When the silver tin fluoride Ag2SnF6 (space group P4_2/mnm) is calculated with r²SCAN + SOC (remark: The undoped crystal's own electrons and holes change the coefficient by 10 μV/K or more up to 10¹⁸ per cm³ at 900 K, and the second set's often at heavier doping and lower temperature too. Those values hang on the gap, and on giving electrons and holes the same relaxation time. r2SCAN usually makes a gap too narrow. HSE06 gives these bands a gap of 3.17 eV; The holes are so heavy that they may hop rather than move in bands, which the calculation assumes), the S (undoped, τ ∝ 1/DOS, 900 K) is -879 uV/K. When SnGeS2 (space group Pmc21) is calculated with HSE06 + SOC, the S (undoped, τ ∝ 1/DOS, 900 K) is 4 uV/K. When the barium yttrium indium selenide Ba2YInSe5 (space group Cmc2_1) is calculated with HSE06 + SOC, the S (undoped, τ ∝ 1/DOS, 900 K) is -1058 uV/K. When the tin niobium sulfide SnNb3S6 (space group P6_322) is calculated with HSE06 + SOC, the S (undoped, τ ∝ 1/DOS, 300 K) is 3 uV/K. When AgPtAsS2 (space group Cmc21) is calculated with HSE06 + SOC, the S (undoped, τ ∝ 1/DOS, 300 K) is -389 uV/K. When VFe4AlSi2 (space group R-3m) is calculated with HSE06 + SOC, the S (undoped, τ ∝ 1/DOS, 900 K) is 780 uV/K. When the hafnium copper germanide Hf2CuGe4 (space group Cmcm) is calculated with r²SCAN + SOC (remark: The undoped crystal's own electrons and holes change the coefficient by 10 μV/K or more up to 10²¹ per cm³ at 300 K, up to 10²¹ at 600 K and up to 10²¹ at 900 K, and the second set's often at heavier doping and lower temperature too. Those values hang on the overlap, and on giving electrons and holes the same relaxation time), the S (undoped, τ ∝ 1/DOS, 300 K) is -13 uV/K, the S (undoped, τ ∝ 1/DOS, 600 K) is -18 uV/K and the S (undoped, τ ∝ 1/DOS, 900 K) is -19 uV/K. When In4Sb2S9 (space group P-3c1) is calculated with r²SCAN + SOC (remark: The undoped crystal's own electrons and holes change the coefficient by 10 μV/K or more up to 10¹⁸ per cm³ at 900 K, and the second set's often at heavier doping and lower temperature too. Those values hang on the gap, and on giving electrons and holes the same relaxation time. r2SCAN usually makes a gap too narrow. HSE06 gives these bands a gap of 1.43 eV), the S (undoped, τ ∝ 1/DOS, 600 K) is -647 uV/K and the S (undoped, τ ∝ 1/DOS, 900 K) is -409 uV/K.